Computed values

Compound & Symmetry & System & Functional & Remark & Formation enthalpy [eV atom⁻¹] \\
\hline
ZrTiS2Se2 & P3m1 & - & LAK & doubtful: it includes the strain energy of another functional's geometry & -1.44 \\
ScAgZr₂O₆ & I4̄2m, #121 & - & optB88-vdW & doubtful: it includes the strain energy of another functional's geometry & -3.09 \\
TaWO4 & Cmmm & - & DFT (PBEsol) & doubtful: it includes the strain energy of another functional's geometry & -2.26 \\
Ba₄SrZr₅O₁₅ & Cmmm, #65 & - & MACE-MPA-0 (machine-learned potential) & - & -3.37 \\
Heusler YCu2In & Fm-3m & - & SevenNet-0 (machine-learned potential) & - & -0.33 \\
La₂Co₃Cu₃ & Pmmm, #47 & - & DFT (PBEsol) & doubtful: it includes the strain energy of another functional's geometry & 0.23 \\
ordered Cd₀.₅Zn₀.₅O & R3̄m, #166 & - & MACE-MPA-0 (machine-learned potential) & - & -1.26 \\
ordered Cd₀.₅Mg₀.₅Se & Cm, #8 & - & DFT (PBEsol) & - & -0.88 \\
ErNdFeAs2 & C2/m & - & DFT (PBE) & - & -0.88 \\
ordered Ge₀.₈₇₅Si₀.₁₂₅ & Pmn2₁, #31 & - & r2SCAN+SOC & doubtful: it includes the strain energy of another functional's geometry & 0.02 \\
Ti₂NbTaSi₈ & Pmm2, #25 & - & DFT-LDA & doubtful: it includes the strain energy of another functional's geometry & -0.53 \\
PtNiGeSi & Pm, #6 & - & PW91 & doubtful: it includes the strain energy of another functional's geometry & -0.46 \\
NbMoN2 & P-3m1 & P-3m1 order with 62% unlike pairs & DFT (PBE) & - & -0.73 \\
Ba₂HfPbO₆ & P4/mmm, #123 & - & DFT (r2SCAN) & doubtful: it includes the strain energy of another functional's geometry & -2.84 \\
AgBiSCl₂ & Cmcm, #63 & - & PBE+D3(BJ) & - & -0.73 \\
Ag₁₂Sn₃Sb & Pmm2, #25 & - & DFT-LDA & doubtful: it includes the strain energy of another functional's geometry & 0.02 \\